At the rev-vdW-DF2 level, WMoSe2Te2 (space group P-6m2) shows a C13 of 11.96 GPa, a C33 of 49.14 GPa, a C44 of 18.60 GPa and a polycrystalline Poisson's ratio ν (Hill average) of 0.199.